DFT results

crystal & symmetry & system & method & atomic volume [A^3/atom] \\
\hline
SnHfTe4 & C2/m, No. 12 & - & rVV10 & 32.7 \\
Be2FrBO3F2 & R32, No. 155 & ε_biax = -1% in the (0001) plane & BEEF-vdW & 14.7 \\
Al3PAs2 & P3m1, No. 156 & uniaxial [1-100] strain of -1% & GFN1-xTB (tight binding) & 21.4 \\
NbVFe2Sb2 & P-4m2 & - & PBEsol+U & 16.2 \\